First-principles data

With CCSD(T)//ωB97X-D3(BJ), we obtain for gaseous GaCl2(PH3) (name: dichloro(phosphine)gallium) (remark: not checked against measurements) a vertical ionisation energy (VIE) of 7.97 eV, an adiabatic ionization energy (AIE) of 6.67 eV, an EA_vert of 1.72 eV, an adiabatic electron affinity (AEA) with the anion as a loose complex of fragments of 2.77 eV and a vertical detachment energy of the anion (weakly bound fragments) of 3.73 eV.

Calculations on gaseous SiH2(SH) (name: dihydrido(sulfanyl)silicon) with CCSD(T)//ωB97X-D3(BJ) (remark: not checked against measurements) yield a vertical ionisation energy (VIE) of 8.14 eV, an adiabatic ionization energy (AIE) of 7.29 eV, an EA_vert of 0.98 eV, an adiabatic EA of 1.73 eV and a first VDE of the corresponding monoanion of 2.36 eV.

Calculations on gaseous SbH2Cl (name: chlorodihydridoantimony) with B2GP-PLYP-D3(BJ)//ωB97X-D3(BJ) (remark: not checked against measurements) yield a vertical ionisation energy (VIE) of 9.90 eV, an IP_ad (cation rearranges during geometry optimization) of 9.11 eV, an EA_vert of 0.03 eV, an adiabatic EA of 0.90 eV and a first VDE of the corresponding monoanion of 1.88 eV.

Calculations on gaseous SO2(OH) (name: hydroxodioxosulfur) with ωB97M-V//ωB97X-D3(BJ) (remark: not checked against measurements) yield a vertical ionisation energy (VIE) of 10.87 eV, an adiabatic ionization energy (AIE) of 9.54 eV, an EA_vert of 2.39 eV, an adiabatic EA of 3.29 eV and a first VDE of the corresponding monoanion of 3.89 eV.

Calculations on gaseous AsH2(OMe) (name: methoxyarsine) with CCSD(T)//ωB97X-D3(BJ) (remark: not checked against measurements) yield a vertical ionisation energy (VIE) of 10.28 eV and an adiabatic ionization energy (AIE) of 9.20 eV.

Calculations on gaseous AlMe2(NMe2) (name: (dimethylamido)dimethylaluminium) with ωB97M-V//ωB97X-D3(BJ) yield a vertical ionisation energy (VIE) of 8.15 eV.

With B2GP-PLYP-D3(BJ)//ωB97X-D3(BJ), we obtain for gaseous CoCl2(tmeda) (name: dichloro(tetramethylethylenediamine)cobalt) (remark: not checked against measurements) a vertical ionisation energy (VIE) of 8.15 eV, an adiabatic ionization energy (AIE) of 7.86 eV, an EA_vert of 0.49 eV, an adiabatic EA of 0.72 eV and a first VDE of the corresponding monoanion of 0.98 eV.

With PBE0-D3(BJ)//ωB97X-D3(BJ), we obtain for gaseous SiF2Br2 (name: dibromodifluorosilane) a vertical ionisation energy (VIE) of 11.08 eV and an adiabatic ionization energy (AIE) of 10.76 eV.